Calculated properties

Compound, System, Functional, Remark, Result
monoclinic HfO2, "Si_Hf-Sn_Hf complex, charge +1, spin 1/2, about C1 symmetry, nucleus: O with 1 O at 2.14 Å and 3 Hf at 2.14 to 2.18 Å, with the most spin", DD-PBE0 on HSE06 geometries, -, Fermi contact hyperfine coupling a_iso of ¹⁷O -74.6 MHz; electron–nuclear dipolar coupling constant T for ¹⁷O (A∥ = A_iso + 2T) -96.4 MHz; eQV_zz/h at the ¹⁷O nucleus -8.77 MHz; site spin magnetisation (Voronoi-cell integration) 0.596 electrons
In_Hf point defect close to the interface of amorphous HfO2 on amorphous InGa3Zn2O8, "1.4 Å deep in the a-HfO2 layer measured from interface 2, bonded to 6 O", TASK, one site in one model; a metastable level in HSE06; the glass itself may hold the carrier; involves a charge at which the stack's own anions bond to each other; not converged with the cell's size; the same calculation in HSE06 missed its lab check, "E(+1/0) − EV, with EV of amorphous InGa3Zn2O8 0.10 eV"